Calculated properties

r²SCAN run on Cu2W4O11Te2 [Immm] (remark: the magnetic order is undecided) finished: total magnetic moment per atom = 0.00 μ_B/atom
r²SCAN+rVV10 run on Sn2O3 [R-3] finished: total magnetic moment per atom = 0.00 μ_B/atom